Relaxed structures from a DFT study of the reaction C2H2* → 2 CH* on Al/Co-terminated CoAl(110) precovered with 4.4 CO per nm²

They can include metastable forms and reference structures, such as a clean host or a free molecule. Learned potentials proposed many of the starting structures, and made any amorphous part.

A slab (Al32C4Co32O4), relaxed in rev-vdW-DF2 with the first 32 atoms held:
72
Lattice="9.8332 0 0 -3.2777 9.2708 0 0 0 22.5" pbc="T T F"
Al 0 0 6
Co 2.458 0 6
Al 4.917 0 6
Co 7.375 0 6
Co -0.819 2.318 6
Al 1.639 2.318 6
Co 4.097 2.318 6
Al 6.555 2.318 6
Al -1.639 4.635 6
Co 0.819 4.635 6
Al 3.278 4.635 6
Co 5.736 4.635 6
Co -2.458 6.953 6
Al 0 6.953 6
Co 2.458 6.953 6
Al 4.917 6.953 6
Co 0.819 1.159 8.007
Al 3.278 1.159 8.007
Co 5.736 1.159 8.007
Al 8.194 1.159 8.007
Al 0 3.477 8.007
Co 2.458 3.477 8.007
Al 4.917 3.477 8.007
Co 7.375 3.477 8.007
Co -0.819 5.794 8.007
Al 1.639 5.794 8.007
Co 4.097 5.794 8.007
Al 6.555 5.794 8.007
Al -1.639 8.112 8.007
Co 0.819 8.112 8.007
Al 3.278 8.112 8.007
Co 5.736 8.112 8.007
Co 2.456 0.005 10.027
Al 4.92 0.011 10.005
Co -0.817 2.311 10.027
Al 1.643 2.331 10.013
Co 4.102 2.323 9.986
Al 6.551 2.305 10.003
Al 3.277 4.645 10.002
Co 5.761 4.61 10.012
Al 8.193 4.63 10.029
Co 0.8 4.655 10.011
Co -2.44 6.932 10.011
Al 4.915 6.943 10.002
Al 0 6.957 10.03
Co 2.432 6.978 10.012
Co 4.092 9.265 9.986
Al 6.551 9.256 10.013
Co 5.736 1.159 11.927
Co 2.468 3.51 11.928
Co 4.096 5.795 11.923
Co 5.724 8.076 11.928
Al 8.202 1.105 12.045
Al 3.273 1.208 12.046
Co 0.82 1.159 12.077
Co 7.355 3.408 12.071
Al 0.022 3.479 12.052
Al 4.883 3.506 12.106
Co -0.823 5.789 12.088
Al 1.673 5.797 12.11
Al 6.519 5.789 12.11
Al -1.663 8.106 12.053
Al 3.307 8.084 12.108
Co 0.833 8.172 12.073
C 0.826 1.164 13.812
C 7.212 3.136 13.783
C -0.835 5.768 13.833
C 0.945 8.401 13.793
O 7.133 2.972 14.93
O 1.002 8.533 14.945
O 0.83 1.167 14.973
O -0.843 5.753 14.992
